First-principles data

DFT-PBEsol run on YGaAl2N4 (Cm) finished: volume = 12.4 Å³ per atom
rev-vdW-DF2 run on lead tin fluoride (C2221, orthorhombic), started as C2221 (form 1) finished: formation energy = -2.40 eV per atom
DFT-PBEsol run on HfVO4 (Pmn21, orthorhombic) finished: formation energy = -2.97 eV per atom
DFT-PBEsol run on Li2TaSbO6 (R3, rhombohedral) finished: volume = 10.4 Å³ per atom
DFT-PBE run on Cs2InCoF6 (Fm-3m) finished: density of states within about 0.2 eV of the Fermi level = 0.869 states/eV per atom, spin polarisation near the Fermi level = -92.25 %, largest spin moment on one atom = 2.417 μB
DFT-r2SCAN run on PtPdGeSi (Pm, monoclinic), +0.8% uniaxial strain along [100] finished: volume = 15.7 Å³ per atom
DFT (LDA) run on InAlSeTe (P3m1, trigonal), +1.6% biaxial strain in the (0001) plane finished: energy relative to the unstrained cell = 3.433 meV/atom, mean in-plane stress, positive in tension = 1.279 GPa
DFT-r2SCAN run on CsGeBr2I (Amm2, orthorhombic) finished: lattice constant a = 5.905 Å, lattice constant b = 8.044 Å, lattice constant c = 8.208 Å, density = 4.193 g/cm³, mean distance to the nearest neighbour = 2.907 Å